Simulation summary

We ran DFT-PBEsol on Ti4Fe2IrRh (P4/nmm) (2 + 2 superlattice) and found that its DOS within ~0.4 eV of E$_{F}$ is 0.819 states/eV per atom, its spin polarization P close to the Fermi level is 30.41 %, its maximum site-projected spin moment is 1.113 μB, its MAE (positive for easy axis) is -0.007 meV per atom, its magnetocrystalline anisotropy constant K (K > 0 for an easy axis) is -0.081 MJ/m³ and its orbital moment m$_{orb}$ of the most strongly magnetic element is 0.008 μB.
When Ti4Ni3Pt3 (Amm2) (1 + 1 superlattice) is calculated with hybrid DFT (HSE06), the DOS within ~0.4 eV of E$_{F}$ is 0.442 states/eV per atom.
When strontium calcium niobium oxide (SrCaNb$_{2}$O$_{6}$) (P4/mmm) (superlattice with a 1 + 1 repeat) is calculated with hybrid DFT (HSE06), the DOS within ~0.4 eV of E$_{F}$ is 0.217 states/eV per atom.
We ran DFT (r2SCAN) on FeNiPd3Au (Pmmm) (1 + 1 superlattice) and found that its DOS within ~0.4 eV of E$_{F}$ is 0.705 states/eV per atom, its spin polarization P close to the Fermi level is -53.87 % and its maximum site-projected spin moment is 3.424 μB.
When Cu3FeSe4 (P-43m) is calculated with HISS, the DOS within ~0.4 eV of E$_{F}$ is 0.337 states/eV per atom, the spin polarization P close to the Fermi level is 81.21 % and the maximum site-projected spin moment is 3.632 μB.
We ran DFT-PBEsol on ordered Ta$_{1.5}$Nb$_{1.5}$Zn (R32) (superlattice with a 1 + 1 repeat) and found that its DOS within ~0.4 eV of E$_{F}$ is 1.239 states/eV per atom.
We ran hybrid DFT (HSE06) on trigonal HfSnTe4 (P3m1, No. 156) (1 + 1 superlattice) and found that its DOS within ~0.4 eV of E$_{F}$ is 0.205 states/eV per atom.
When the La-Ag-Pb compound LaAgPb (P6$_{3}$mc) is calculated with PBEsol+SOC, the DOS within ~0.4 eV of E$_{F}$ is 0.274 states/eV per atom.
When Zr$_{2}$Mn$_{2}$Zn$_{6}$CuHg (R3m) (superlattice with a 1 + 1 repeat) is calculated with DFT (r2SCAN), the DOS within ~0.4 eV of E$_{F}$ is 0.564 states/eV per atom, the spin polarization P close to the Fermi level is -58.58 % and the maximum site-projected spin moment is 3.637 μB.
When magnesium lanthanum carbide (MgLa$_{2}$C$_{2}$) (I4/mmm) is calculated with hybrid DFT (HSE06), the DOS within ~0.4 eV of E$_{F}$ is 0.374 states/eV per atom.
When cobalt nickel germanide (CoNi$_{3}$Ge$_{2}$) (P4mm) is calculated with DFT (LDA), the DOS within ~0.4 eV of E$_{F}$ is 0.798 states/eV per atom.
When the Ta-Ti compound TaTi (P4/mmm) (superlattice with a 3 + 3 repeat) is calculated with DFT (LDA), the DOS within ~0.4 eV of E$_{F}$ is 1.707 states/eV per atom.